First-principles data

Q: What does a fit to the RPA's screening (on r2SCAN's bands) give for Y2ScN3 (No. 164)?
A: The inverse screening radius is 1.42 Å⁻¹.

Q: What does r²SCAN give for La8Co3 (No. 148) (remark: the magnetic order is undecided)?
A: The net magnetic moment μ is 0.06 Bohr magnetons per atom.